{"compound": "LaAg8Ga4", "space_group": "I4/mmm", "method": "r²SCAN", "N(E_F) [per eV per atom]": 0.33}
{"compound": "Rb2Cu3ZnF12", "space_group": "R-3m", "method": "r²SCAN", "N(E_F) [per eV per atom]": 0.24}